First-principles data

According to r2SCAN, the (010) surface of Al2TiO5 [Cc] has a surface energy of 1.96 J/m².

According to r2SCAN, a (2 1 3)-oriented SnAl7Cu24 surface [I4/mmm, #139] has a surface energy of 1.61 J/m².

According to r²SCAN+U+rVV10, a (1 2 1)-oriented orthorhombic FeLaO3 surface [Pnma, #62] (remark: perhaps lowered by a distortion) has a surface energy of 1.38 J/m².

According to LDA, a (2 1 1)-oriented Sn7Ir3 surface [Im-3m, #229] has a surface energy of 0.94 J/m².

At the r2SCAN level, a (0 1 0)-oriented Os3Mn2Si surface [Cmcm, #63] shows a surface energy of 2.49 J/m².

At the r2SCAN level, a (2 2 1)-oriented Al3Pt5 surface [Cmmm, #65] shows a surface energy of 1.54 J/m².

At the r2SCAN level, a (10-11)-oriented Zr2Mg3S5 surface [P63/mmc, #194] (remark: perhaps lowered by a distortion) shows a surface energy of 1.19 J/m².

According to r2SCAN, a (1 0 3)-oriented HfScAgSe4 surface [P4122, #91] has a surface energy of 0.57 J/m².